Computed values

Q: What does DFT (r2SCAN) give for vacant O site near the boundary between non-crystalline Al₂O₃ and non-crystalline SiO₂ (site with 1 Al and 1 Si neighbors in amorphous SiO₂, 1.4 Å away from interface 2, electron chemical potential at the a-Al₂O₃ VBM, with respect to O₂ molecules) (remark: one site in one model; not checked against measurements)?
A: The E_f (q = +2) is 1.09 eV.

Q: What does DFT (r2SCAN) give for an In atom (with a share of the trapped electrons; neighbours O at 2.04, 2.10 and 2.25 Å; nearest metal Zn at 2.83 Å; 1.65 Å from the defect) at an O vacancy (charge 0; the missing O was bonded to 2 In and 2 Zn; nearest metals In at 1.6 Å, Zn at 1.8 Å, Zn at 2.1 Å, In at 2.3 Å and Ga at 3.7 Å) in amorphous In-Ga-Zn oxide (In:Ga:Zn = 5:1:6) (remark: not checked against measurements; a learned potential made the glass; with the core hole its sign may differ)?
A: The initial-state In 1s core-level binding energy shift relative to the In average in the defect-free film is 0.27 eV and the In 1s BE shift (initial state only, same atom, defective minus pristine) is 0.19 eV.

Task: estimate the HISS result for an O vacancy in amorphous Ga2O3 (remark: a learned potential made the glass; not checked against measurements).
Answer: standard deviation across samples of the long-range diffusion barrier starting from the lowest-energy site, charge +2 0.31 eV

Q: What does r2SCAN+rVV10 give for the etch step CH3F(g) → CH3 (on 1 O) + F (on 1 Ti) (CH3F breaking its C-F bond) on adsorbate-free anatase TiO₂(101) (surface unit cell of 1.16 nm²)?
A: The Bader charge of the reacting Ti at the TS is 2.37 e, the Bader charge of the reacting O at the TS is -1.07 e, the Bader charge of the reacting C at the TS is 0.20 e and the Bader charge of the reacting F at the TS is -0.65 e.

Q: What does TASK on r2SCAN geometries give for Ge-substituted 3C-SiC (F-43m) at a doping level of 3.0×10²¹ atoms/cm³ (6.25% of Si lattice positions) (periodic neutral impurities, r2SCAN lattice of the undoped host, spin-orbit coupling neglected) (remark: not checked against measurements)?
A: The dopant-induced VB edge shift (host-core reference) is 0.019 eV, the spectral weight retained by the valence band edge is 98 %, the Ge character of the VBM is 2.4 %, the change in CBM energy due to doping, with the host atom cores as reference is 0.047 eV, the conduction-band-edge spectral weight after doping is 98 % and the proportion of the CBM wavefunction residing on Ge is 5.0 %.

Q: What does ωB97M-V//ωB97X-D3(BJ) give for the gas-phase dissociative electron attachment e⁻ + Hf(NMe2)4 → Hf(NMe2)3 + NMe2⁻ (remark: not checked against measurements)?
A: The thermochemical reaction threshold ΔE(0 K) is 3.69 eV.

Task: estimate the PBEsol on HSE06 geometries result for a Mn-for-Zn substitution in ZnO (charge +1, spin 2, about Cs symmetry, nucleus: Zn with 4 O at 1.96 to 2.02 Å, 3.27 Å from the atom with the most spin, mean of 2 alike) (remark: the isotropic part lacks core polarization).
Answer: isotropic hyperfine coupling constant of ⁶⁷Zn 1.96 MHz and b(⁶⁷Zn) (hyperfine convention A∥ = a + 2b) 0.16 MHz

Q: What does HSE06 ΔSCF on r2SCAN geometries give for an O atom (neighbours Ga at 1.87 Å (which has 4 O), In at 2.15 Å (5 O), In at 2.17 Å (5 O); 2.83 Å from the defect) at an O vacancy holding one H (charge +1; as H on metal; the missing O was bonded to 1 In, 1 Ga and 2 Zn; nearest metals Zn at 2.0 Å, Zn at 2.0 Å, In at 2.5 Å, Ga at 2.9 Å and Ga at 3.2 Å) in a-InGaZnO (In:Ga:Zn = 3:1:2) (remark: not checked against measurements; a learned potential made the glass; without the cell's charged background, about 0.2 eV higher per unit of positive charge)?
A: The O 1s core-level binding energy shift relative to the O average in the defect-free film is 0.32 eV.

Task: estimate the r2SCAN+rVV10//rev-vdW-DF2 result for the reaction Ni(tmeda)Cl2* + H* → Ni(tmeda)Cl* + HCl* on Ni/Si-terminated NiSi(111) (tmeda: tetramethylethylenediamine) (remark: the same calculation in rev-vdW-DF2 missed its lab check; only an estimate, as no saddle converged; further bonds break past the saddle).
Answer: E_act vs. separately adsorbed reactants 1.49 eV

Q: What does rev-vdW-DF2 give for splitting of chemisorbed SiCl₃N(CH₃)₂ into adsorbed SiCl₂N(CH₃)₂ and a chlorine adatom on Si-terminated TaSi₂(101̄2) (remark: not checked against measurements)?
A: The surface reaction energy ΔE, each adsorbate in its own cell is -1.43 eV.

Q: What does r2SCAN on r2SCAN+rVV10 geometries give for a C atom (bonded to H and 2 C, and to 2 Ru of the surface; one of 2 alike) of intact adsorbed MgCp2 on bare RuAl(110) (coverage 1.00 per nm²) (remark: partly dissociated, with a bond stretched by over 18%; at best metastable, as a reacted form is lower)?
A: The ground-state q_Bader(C) is -0.20 e, the net Bader charge of the core-ionized carbon atom, core-hole charge included is -1.13 e and the change in adsorbate Bader electron population from the ground state to the core-hole state (overestimates electron transfer) is 0.71.

Q: What does HSE06 (relaxed in HSE06) + transition-state theory with r2SCAN prefactors give for one H substituting for O in amorphous In-Ga-Zn oxide (In:Ga:Zn = 2:1:2) (site-averaged value) (remark: a learned potential made the glass; not checked against measurements)?
A: The log10 k_hop(100 °C) in s⁻¹, minimum-E_a H migration between metal cations, defect charge +1 is -10.2, the log10 k_hop(250 °C) in s⁻¹, minimum-E_a H migration between metal cations, defect charge +1 is -3.5 and the log10 k_hop(400 °C) in s⁻¹, minimum-E_a H migration between metal cations, defect charge +1 is 0.3.

Task: estimate the r2SCAN+rVV10 result for the ligand transfer O* + NbF5 → O-NbF4* + F*, which hands F to a top Cu atom (originally bonded to 1 O) on (111)-oriented Cu₂O with a clean surface (surface unit cell of 1.24 nm²) (remark: not checked against measurements; a ligand has nearly transferred in the adsorbed state; a surface atom is also pulled from its site; an electron probably moves on adsorption; its electronic state is in doubt; other bonds change too; the surface has already gained unpaired spins).
Answer: adsorption energy before reaction (negative if bound) -1.98 eV

Q: What does r2SCAN ΔSCF on r2SCAN+rVV10 geometries give for a Hf atom (bonded to 4 N, and to Ni of the surface) of intact adsorbed Hf(NMe2)4 on clean (110)-oriented NiAl surface (θ = 1.08 nm⁻²) (remark: not checked against measurements; less sure for a transition metal in a compound)?
A: The core-level Hf 4f7/2 binding-energy shift (relative to Hf bonded to 4 N in gaseous Hf(NMe2)4, after adding the adsorbate-free surface's work function) is 0.17 eV, the initial-state part of the Hf 4f7/2 shift (relative to Hf bonded to 4 N in gaseous Hf(NMe2)4, after adding the adsorbate-free surface's work function) is 2.30 eV and the final-state (screening) part of the Hf 4f7/2 shift (relative to Hf bonded to 4 N in gaseous Hf(NMe2)4, after adding the adsorbate-free surface's work function) is -2.13 eV.

Task: estimate the rev-vdW-DF2 result for MoO2I2 adsorbed on Si-terminated Mo3Si(110) (remark: this method missed its lab check on binding energies).
Answer: Gibbs adsorption energy within the harmonic approximation at 200 °C and 10 Pa -2.42 eV, Gibbs adsorption energy within the harmonic approximation at 300 °C and 10 Pa -2.11 eV and Gibbs adsorption energy within the harmonic approximation at 400 °C and 10 Pa -1.81 eV

Task: estimate the RPBE//rev-vdW-DF2 result for the dissociation of adsorbed CH₃C(CH₂)CH₃ into adsorbed CH₃C(CH)CH₃ and H on Mo(110) (remark: not checked against measurements).
Answer: surface reaction energy ΔE, each adsorbate in its own cell -0.37 eV

Task: estimate the HSE06 (partly with r2SCAN force constants) + T-matrix and Boltzmann transport result for a Zn-for-C substitution in 4H-SiC (4H polytype, C(h) site, q = -1, 1 unpaired electron, no phonon-carrier scattering, defect concentration 1×10²⁰ cm⁻³, directionally averaged) (remark: the same calculation in r2SCAN missed its lab check on dopants that give free carriers; the defect's scattering is probably a little low; leaves out scattering by the defect's spin or reorientation; rough, as its electronic state depends on the k-points).
Answer: relative lowering of the 300 K lattice thermal conductivity 79 % and excess thermal resistivity at 300 K 7.9 m K/kW

Q: What does vdW-DF2 give for C₂H₆ on the 0.25 ML hcp-O (2×2) precovered Ru(0001) surface (molecularly adsorbed at 0.99 per nm²) (remark: not checked against measurements)?
A: The adsorption energy (negative if bound) is -0.31 eV.

Task: estimate the HSE06 (relaxed in HSE06) result for F on O's site in amorphous In2O3 (at an O site originally bonded to In at 2.17 Å, In at 2.18 Å, In at 2.29 Å, In at 2.37 Å) (remark: a learned potential made the glass; not checked against measurements; one site in one model).
Answer: transition level (+1/−1) below E_c -1.48 eV

Task: estimate the DFT (r2SCAN) result for an O atom (bonded to 4 Zn; 3.03 Å from the defect) at an O vacancy (charge 0; the missing O was bonded to 1 Ga and 3 Zn; nearest metals Zn at 1.5 Å, Ga at 1.6 Å, Zn at 2.2 Å, Zn at 2.6 Å and Zn at 2.8 Å) in a-InGaZnO (In:Ga:Zn = 1:1:4) (remark: such values missed their lab check; a learned potential made the glass; includes a lasting rearrangement of the glass; the sign means little, as η is near 1).
Answer: oxygen-17 quadrupolar coupling C_Q -2.58 MHz and EFG tensor asymmetry 0.93

Task: estimate the HSE06 on r2SCAN geometries result for an H atom (neighbours Ga at 1.56 Å (which has 3 O), Zn at 2.06 Å (4 O); nearest O at 2.29 and 2.68 Å) at interstitial H (charge -1; as H on metal; nearest metals Ga at 1.6 Å, Zn at 2.1 Å, Ga at 2.6 Å, Zn at 2.7 Å and Ga at 3.1 Å) in amorphous In-Ga-Zn oxide (In:Ga:Zn = 1:1:2) (remark: such values missed their lab check, which had only other elements; a learned potential made the glass; usually not the lowest form at this charge).
Answer: ²H quadrupole coupling C_Q (eQV_zz/h) 0.086 MHz and EFG tensor asymmetry 0.08

Q: What does r2SCAN-D4/SMD//B3LYP-D4 give for the aqueous cleavage of the Ge-Ge bond of Ge(GeH3)(OH)2-GeH3 (a cluster model of germanium) by water (helped by F⁻) (3 further explicit waters, etchant at 1 mol/L, an alternative to the lowest path found, associative path) (remark: this method missed its lab check; ωB97M-V's barriers for Ge and SiGe are far above those from measured etch rates)?
A: The Δ‡G at 25 °C (greatest increase from the reactants or any preceding local minimum) is 105.1 kJ/mol.

Task: estimate the RPBE result for O at the Σ9 (114)[1-10] symmetric tilt grain boundary in fcc Ir (one solute atom per 1.25 nm²) (remark: only its sign in r2SCAN was checked against measurements; the parted cell's thin grains changed as it relaxed).
Answer: ΔW_sep per solute atom (Rice-Wang), solute at the most stable site of either fracture surface, negative for embrittlement -2.61 eV

Task: estimate the PBEsol on HSE06 geometries result for a N-for-O substitution paired with a N-for-O substitution in sapphire (Al₂O₃) (defect charge +1, electron spin 1/2, point symmetry ~C1).
Answer: net spin magnetization summed over all Al sites 0.09 electrons, net spin magnetization summed over all N sites 0.75 electrons and net spin magnetization summed over all O sites 0.16 electrons

Q: What does optB88-vdW on rev-vdW-DF2 geometries give for an ordered monolayer of the thiol C2H6S (R-SH → RS* + H*, R = ethyl, H* on a surface anion) on pristine m-HfO₂(001) (remark: this kind of calculation missed its lab check)?
A: The optimal packing density in terms of energy per molecule, comparing 2.53 and 3.79 is 2.53 molecules/nm².

Q: What does DFT (r2SCAN) give for the O vacancy paired with the Si vacancy in zircon-type HfSiO₄ (charge state -2)?
A: The O Bader charge (one atom, 5.5 Å from the defect center) is -1.49 e.

Q: What does detailed balance with unit sticking on r2SCAN+rVV10//rev-vdW-DF2 give for SiH3N(C(CH3)(NCH3))(CH3) adsorbed on Cu(111) (remark: the same calculation in rev-vdW-DF2 missed its lab check on binding energies; some starts fell apart, so it may be short-lived)?
A: The lg(k_des/s⁻¹) at T = 200 °C is 3.8, the lg(k_des/s⁻¹) at T = 300 °C is 6.5 and the lg(k_des/s⁻¹) at T = 400 °C is 8.4.

Q: What does PBE0-D3(BJ) give for the gas-phase reaction AlMe2(OSiH3) → AlMe2 + OSiH3?
A: The r(Al-O), leaving ligand, reactant geometry is 1.695 Å, the overall Wiberg-Mayer bond order between the leaving ligand and the rest of the complex is 0.77, the relaxed bond force constant k_relaxed for the bond that dissociates is 394 N/m, the Bader charge of the leaving ligand in the reactant is -0.87 e and the electronic dissociation energy to frozen fragments is 566 kJ/mol.

Task: estimate the r2SCAN+rVV10 result for wurtzite AlN with B on 4.17% of the cation sites and Y on 4.17% of the cation sites (stress-free, one quasi-random Al44B2Y2N48 cell, single domain).
Answer: electronic (clamped-ion) part of the piezoelectric coefficient e33 -0.46 C/m², e33 − e33^(0), with e33^(0) the clamped-ion term 2.00 C/m² and C33 at fixed internal atomic coordinates 466 GPa

Q: What does DD-r2SCAN give for interstitial F paired with interstitial H in monoclinic ZrO₂ (most stable geometry for each charge state) (remark: not checked against measurements)?
A: The relaxation volume ΔV_rel of the 0 charge state is 4.8 Å^3, the slope of the defect formation energy versus biaxial strain in the (001) plane (tensile positive) for charge state 0 is 30 meV/% and the formation energy change per unit tensile strain under [100] uniaxial stress, defect charge 0 is 19 meV/%.

Task: estimate the DD-r2SCAN result for W at a substitutional site in diamond (C) (most stable geometry for each charge state).
Answer: relaxation volume (charge state +1, electron reservoir at the VBM) 15.0 Å^3, Ω_rel for q = +1 with E_F at the conduction-band minimum 15.9 Å^3, minimum dE_f/dε over defect orientations for biaxial tensile strain in the (001) plane, q = +1, E_F at the VBM -832 meV/%, maximum dE_f/dε over defect orientations for biaxial tensile strain in the (001) plane, q = +1, E_F at the VBM -694 meV/%, minimum ∂E_form/∂ε over orientations, uniaxial tension along [110] with lateral relaxation, charge state +1, Fermi level at E_v -412 meV/% and strain coefficient of the formation energy (tension positive) for uniaxial loading along [110] with free lateral relaxation, most positive over orientations, charge +1, Fermi level at E_V -343 meV/%

Task: estimate the r2SCAN+rVV10 result for dicobalt hexacarbonyl tert-butylacetylene adsorbed on bare W(110) (coverage 0.67 per nm², intact) (remark: partly dissociated, with a bond stretched by over 18%).
Answer: largest change in d(C–O) from the free to the adsorbed molecule 0.238 Å